DFT results

We ran r²SCAN ΔSCF on r²SCAN+rVV10 geometries on a C atom (in C2H5; bonded to 3 H and C, and to Mo of the surface; one of 2 alike) of the adsorbed product of the step ZnEt* → Zn* + Et* (earlier: ZnEt2 dissociates at its bond to Et) on clean (110) surface of molybdenum (surface coverage 0.89 nm⁻²) (remark: not checked against measurements; the product may have lower forms) and found that its C 1s XPS chemical shift from C bound to 3 H and one C in gas-phase Zn(C2H5)2, with the work function of the surface before adsorption added is -0.60 eV, its initial-state part of the C 1s shift (relative to C bonded to 3 H and C in gaseous ZnEt2, after adding the adsorbate-free surface's work function) is 2.28 eV and its final-state (screening) part of the C 1s shift (relative to C bonded to 3 H and C in gaseous ZnEt2, after adding the adsorbate-free surface's work function) is -2.88 eV. We ran HSE06 ΔSCF on r²SCAN+rVV10 geometries on a C atom (bonded to 3 H and C) of intact adsorbed EtOH on bare monoclinic HfO2(001) (coverage 0.95 per nm²) (remark: not checked against measurements; the surface is metastable, as it has a lower form; at best metastable, as a reacted form is lower) and found that its core-level C 1s binding-energy shift (relative to C bonded to 3 H and C in gaseous EtOH) is 0.28 eV.